an O vacancy near the interface of GeO2 on Ge(111), 2.3 Å into the amorphous GeO2 from interface 1, at a site bonded to 2 Ge; TASK (remark: one site in one model; shallow levels aren't counted); q for all EF within the Ge band gap 0.00 e